Q: What does HSE give for Nb_Ge in Ge (most favourable atomic arrangement for each defect charge) (remark: a charge isn't stable at this strain)?
A: The change in formation energy at +2% biaxial strain in the (001) plane in the most favourable orientation (charge 0) is -162 meV.